| Compound | Case | Method | Remark | Result |
|---|---|---|---|---|
| RuAl(110) (clean surface) | surface Ru atom (bonded to 6 Al and 4 Ru, and to C and W of the adsorbate; 0.1 Å above the adsorbate-free surface's top heavy atom; one of 2 alike) beside reacted W(CO)6 (split into C4O4W (on Al and Ru) and 2 × CO (on Ru)), coverage 1.00 per nm² | r²SCAN on r²SCAN+rVV10 geometries | other products may be lower | Q_Bader of Ru (ground state) -1.56 e; final-state Bader charge of Ru, including the core-hole charge -1.48 e; spread of the Ru 3d5/2 initial-state shifts across like atoms (highest minus lowest) 0.22 eV |
| Ru(0001), with a quarter layer of O in hcp hollows (2×2) | surface Ru atom (bonded to O and 9 Ru, and to 2 C of the adsorbate; 0.9 Å below the adsorbate-free surface's top heavy atom) beside intact adsorbed RuCpEt(CO)2, coverage 0.99 per nm² | r²SCAN on r²SCAN+rVV10 geometries | at best metastable, as a reacted form is lower | Q_Bader of Ru (ground state) 0.37 e; final-state Bader charge of Ru, including the core-hole charge 0.04 e |
| an extra Ru atom in amorphous W36Si14N50 | relaxed from the largest voids, mean over sites | r2SCAN | a learned potential made the glass | net Bader charge on Ru at the saddle point of the lowest-barrier jump 0.17 e; V_B(Ru) at the TS of the lowest-E_a hop 17.0 Å^3; atomic magnetic moment of Ru at the saddle of the minimum-barrier hop 0.1 μB; nearest-neighbour distance of Ru at the saddle point of the lowest-barrier hop 2.04 Å |